Calculated properties

At the LAK on r²SCAN geometries level, P63mc ZnO containing 2.6×10²¹ cm⁻³ of H_O substitutional defects (6.25% of O sites) (neutral impurities periodically arranged on sites of 3m symmetry, undoped crystal's r2SCAN cell dimensions, no spin-orbit interaction) (remark: the same calculation in HSE06 missed its lab check; another form is close in energy, and other methods may prefer it; the mass is rough, as the band is strongly mixed) shows an electron effective mass from the plasma frequency of 1.15 m0 and a plasma energy E_p without background dielectric screening of 1.78 eV. According to HSE06 on r²SCAN geometries, 3.0×10²¹ cm⁻³ P-doped SiC (polytype 4H, P63mc, Si-site dopant fraction 6.25%) (uncharged dopants in a regular array, each on a quasi-cubic site next to 4 carbon atoms, r2SCAN lattice as before doping, 3m symmetry at the dopant, SOC ignored) (remark: this method missed its lab check; another form is close in energy, and other methods may prefer it) has an electron effective mass from the plasma frequency of 0.489 m0 and a plasma energy E_p without background dielectric screening of 2.92 eV. According to LAK on r²SCAN geometries, 4H-SiC (P63mc) with Sb on 2.78% of the C sites (1.3×10²¹ cm⁻³) (periodic array of neutral dopants, site beside 4 Si (hexagonal), at the undoped r2SCAN lattice, site symmetry 3m, no spin-orbit coupling) (remark: the same calculation in HSE06 missed its lab check; another form is close in energy, and other methods may prefer it; the mass is rough, as the band is strongly mixed) has an electron effective mass from the plasma frequency of 0.474 m0 and a plasma energy E_p without background dielectric screening of 1.98 eV. According to TASK on r²SCAN geometries, P63mc ZnO containing 2.6×10²¹ cm⁻³ of Si_Zn substitutional defects (6.25% of Zn sites) (neutral dopants on a regular lattice, r2SCAN cell of the dopant-free crystal, SOC off) (remark: the same calculation in HSE06 missed its lab check) has an electron effective mass from the plasma frequency of 0.698 m0 and a plasma energy E_p without background dielectric screening of 3.23 eV. According to r2SCAN, crystalline InGaZnO4 (R3m) at a substitutional Y doping level of 3.1×10²¹/cm³ (Zn-site fraction 25%) (ordered uncharged dopants in a crystal with separate gallium and zinc layers, r2SCAN-optimized lattice of the undoped material, spin-orbit effects ignored) (remark: the same calculation in HSE06 missed its lab check) has an electron effective mass from the plasma frequency of 0.658 m0 and a plasma energy E_p without background dielectric screening of 2.54 eV. According to LAK on r²SCAN geometries, Ge (Fd-3m) with P on 1.85% of the Ge sites (8.1×10²⁰ cm⁻³) (periodic array of neutral dopants, at the undoped r2SCAN lattice, no spin-orbit coupling, conduction band edge taken at L) (remark: the same calculation in HSE06 missed its lab check; the sampled k-points may miss some valleys) has an electron effective mass from the plasma frequency of 0.197 m0 and a plasma energy E_p without background dielectric screening of 2.38 eV. At the HSE06 on r²SCAN geometries level, 3C-SiC (space group F-43m) doped with 1.5×10²¹ cm⁻³ Bi occupying 3.12% of the C sites (neutral dopants on a regular lattice, r2SCAN cell of the dopant-free crystal, SOC off) (remark: this method missed its lab check; the mass is rough, as the band is strongly mixed) shows an electron effective mass from the plasma frequency of 0.342 m0 and a plasma energy E_p without background dielectric screening of 2.47 eV. At the r2SCAN level, 3C-SiC (space group F-43m) doped with 1.8×10²¹ cm⁻³ Bi occupying 3.7% of the C sites (neutral dopants on a regular lattice, r2SCAN cell of the dopant-free crystal, SOC off) (remark: the same calculation in HSE06 missed its lab check) shows an electron effective mass from the plasma frequency of 0.373 m0 and a plasma energy E_p without background dielectric screening of 2.57 eV. According to TASK on r²SCAN geometries, SiGe (F-43m) with Bi on 1.56% of the Si sites (3.7×10²⁰ cm⁻³) (ordered alloy, periodic array of neutral dopants, at the undoped r2SCAN lattice, no spin-orbit coupling) (remark: the same calculation in HSE06 missed its lab check; the mass is rough, as the band is strongly mixed) has an electron effective mass from the plasma frequency of 0.348 m0 and a plasma energy E_p without background dielectric screening of 1.20 eV.